Calculated properties

SnCdLi2S4 [I-42m] by LDA → formation energy -0.94 eV atom⁻¹
SnNaBr3 [P1] by r2SCAN+rVV10 (remark: doubtful: it includes the strain energy of another functional's geometry) → formation energy -1.36 eV atom⁻¹